Computed values

crystal; space group; system; functional; calculated bandgap energy [eV]
CuAgRbBr4; P42/mmc, tetragonal; -; RPBE; 0.00
scandium orthoaluminate (ScAlO3); R-3c, rhombohedral; at 20 GPa; PBEsol0; 6.68
HfCoNiSi2; I-4m2; -; DFT-LDA; 0.00
NbSeTe; P63mc, hexagonal; -; rev-vdW-DF2; 0.00
InBGaAl2N5; R3m, rhombohedral; -; HSEsol; 2.21
SrPbCl4; R-3m; +3% uniaxial strain along [11-20]; HSE06@PBE; 5.32
AlInPAs; Cc, monoclinic; -; DFT (PBEsol); 1.21
GeC; P63/mmc; -; r²SCAN+D3(BJ); 1.23